First-principles data

[r2SCAN meta-GGA] quartz (silica) (P3221), nearest-neighbor O(i)–Zr(Si) pair, charge -2, atom: O with 1 Si at 1.71 Å and 1 Zr at 1.96 Å, part of the defect: ground-state partial charge on oxygen from Bader analysis = -1.44 e, change in O Bader charge relative to the perfect crystal = 0.18 e
[r2SCAN meta-GGA] monoclinic hafnia (P21/c), nearest-neighbor V(O)–Sn(Hf) pair, O site (3 × Hf, 2.04–2.14 Å), q = 0: Bader charge on a single O atom at 2.3 Å from the defect centre = -1.29 e, Bader charge on a single O atom at 2.4 Å from the defect centre = -1.29 e, Bader charge on a single O atom at 2.5 Å from the defect centre = -1.33 e, Bader charge on a single Hf atom at 2.6 Å from the defect centre = 2.56 e, Bader charge on a single O atom at 2.6 Å from the defect centre = -1.33 e, Bader charge on a single Hf atom at 2.9 Å from the defect centre = 2.58 e